- SnSi2 (I4/mmm): r2SCAN (remark: doubtful: it includes the strain energy of another functional's geometry) ΔEf 0.58 eV/atom
- Y₃ScIn₂N₆ (Pmmm): PBEsol ΔEf -1.20 eV/atom
- Re3B (Cmcm): MS2 (remark: doubtful: it includes the strain energy of another functional's geometry) ΔEf -0.15 eV/atom
- Ca2CuGe (Amm2): PBEsol ΔEf -0.39 eV/atom
- GaAlN₂ (Cm): r2SCAN (remark: doubtful: it includes the strain energy of another functional's geometry) ΔEf -1.11 eV/atom
- Rb5Au3 (P3m1): PBE ΔEf -0.13 eV/atom
- Ti₂WCN₂ (Imm2): MS2 (remark: doubtful: it includes the strain energy of another functional's geometry) ΔEf -1.02 eV/atom
- LaPdCu₄ (R3m): PBEsol ΔEf -0.24 eV/atom